| crystal | case | functional | result |
|---|---|---|---|
| second transition state in the aqueous oxidation of the Ge-H bond of Ge(GeH3)(OH)2-H (a cluster model of germanium) by H2O2 | 3 further explicit waters, etchant at 1 mol/L, multistep oxidation; at this point: H-O forms, Ge-H breaks and O-O breaks | ωB97M-V/SMD//B3LYP-D4 | Ge-H WBO (bond to leaving group) 0.66; IAO net charge q(Ge) of the central atom 1.10 e; leaving H atom charge (IAO) -0.05 e |
| transition state in the aqueous cleavage of the Ge-H bond of Ge(GeH3)3-H (a cluster model of germanium) by acid hydrolysis with H3O⁺ | 3 further explicit waters, etchant at 1 mol/L, direct path with no adduct; at this point: Ge-O forms, Ge-H breaks and 2 H transfers | ωB97M-V/SMD//B3LYP-D4 | Ge-H WBO (bond to leaving group) 0.39; IAO net charge q(Ge) of the central atom 0.20 e; leaving H atom charge (IAO) -0.11 e; bond order (Wiberg) of the nascent Ge–O bond 0.17 |